Computed values

| crystal | symmetry | system | functional | remark | result |
|---|---|---|---|---|---|
| RuSi2 | Cmce | at 300 K | r2SCAN meta-GGA | - | lattice thermal conductivity (a) 21 W/(m K); lattice thermal conductivity (b) 20 W/(m K); lattice thermal conductivity (c) 19 W/(m K) |
| Rb1 Tb1 Te3 Zn1 | Cmcm, orthorhombic | at 300 K | r2SCAN+rVV10 | - | lattice thermal conductivity (a) 1.9 W/(m K); lattice thermal conductivity (b) 0.42 W/(m K); lattice thermal conductivity (c) 1.0 W/(m K) |
| CdI2-type TiTe2 | - | at 600 K | r2SCAN+rVV10 | metallic, and in good metals electrons carry most of the heat; by r2SCAN, their part is 8.3 W/(m K) at 300 K; the lattice part leaves out scattering by electrons, so may be too high | lattice thermal conductivity 4.0 W/(m K); isotopically pure lattice thermal conductivity 4.0 W/(m K); lattice thermal conductivity in 100 nm grains 3.1 W/(m K); lattice thermal diffusivity 2.7 mm²/s; isochoric heat capacity 1.50 MJ/(m³ K); heat capacity weighted anharmonic linewidth percent of frequency 3.9 |
| Ce1 Hf7 O16 | P-1, triclinic | at 600 K | r2SCAN meta-GGA | - | lattice thermal conductivity 2.9 W/(m K); isotopically pure lattice thermal conductivity 2.9 W/(m K); lattice thermal conductivity in 100 nm grains 2.6 W/(m K); lattice thermal diffusivity 0.91 mm²/s; isochoric heat capacity 3.22 MJ/(m³ K); heat capacity weighted anharmonic linewidth percent of frequency 4.3 |
| F7 Sr1 Ta1 | P21/m, monoclinic | at 300 K | r2SCAN meta-GGA | - | lattice thermal conductivity 1.1 W/(m K); isotopically pure lattice thermal conductivity 1.1 W/(m K); lattice thermal conductivity in 100 nm grains 1.0 W/(m K); lattice thermal diffusivity 0.43 mm²/s; isochoric heat capacity 2.62 MJ/(m³ K); heat capacity weighted anharmonic linewidth percent of frequency 5.3 |
| B6 P1 | R-3m, rhombohedral | at 600 K | r2SCAN meta-GGA | - | lattice thermal conductivity (a) 71 W/(m K); lattice thermal conductivity (b) 71 W/(m K); lattice thermal conductivity (c) 65 W/(m K) |
| N2 Sr2 Zn1 | I4/mmm, tetragonal | at 300 K | r2SCAN meta-GGA | - | lattice thermal conductivity 7.2 W/(m K); isotopically pure lattice thermal conductivity 7.4 W/(m K); lattice thermal conductivity in 100 nm grains 5.1 W/(m K); lattice thermal diffusivity 3.8 mm²/s; isochoric heat capacity 1.89 MJ/(m³ K); heat capacity weighted anharmonic linewidth percent of frequency 2.1 |
| Fe2 Rb1 S3 | Cmcm, orthorhombic | at 300 K | r2SCAN meta-GGA | - | lattice thermal conductivity (a) 0.59 W/(m K); lattice thermal conductivity (b) 0.40 W/(m K); lattice thermal conductivity (c) 3.7 W/(m K) |
| Er2SiO4Se | Pbcm | at 300 K | r2SCAN meta-GGA | - | lattice thermal conductivity (a) 2.4 W/(m K); lattice thermal conductivity (b) 3.9 W/(m K); lattice thermal conductivity (c) 2.1 W/(m K) |
| Mn3 Ni2 | P4/mmm, tetragonal | at 300 K | r2SCAN meta-GGA | metallic, and in good metals electrons carry most of the heat; the lattice part leaves out scattering by electrons, so may be too high | lattice thermal conductivity (a) 16 W/(m K); lattice thermal conductivity (b) 16 W/(m K); lattice thermal conductivity (c) 8.3 W/(m K) |
| Al1 Ni1 O4 Zn1 | C2/c, monoclinic | at 300 K | r2SCAN+U | - | lattice thermal conductivity 26 W/(m K); isotopically pure lattice thermal conductivity 27 W/(m K); lattice thermal conductivity in 100 nm grains 12 W/(m K); lattice thermal diffusivity 8.4 mm²/s; isochoric heat capacity 3.07 MJ/(m³ K); heat capacity weighted anharmonic linewidth percent of frequency 0.88 |
| Ge1 Te6 Ti1 | C2/m, monoclinic | at 600 K | r2SCAN+rVV10 | - | lattice thermal conductivity 0.85 W/(m K); isotopically pure lattice thermal conductivity 0.86 W/(m K); lattice thermal conductivity in 100 nm grains 0.72 W/(m K); lattice thermal diffusivity 0.62 mm²/s; isochoric heat capacity 1.38 MJ/(m³ K); heat capacity weighted anharmonic linewidth percent of frequency 4.8 |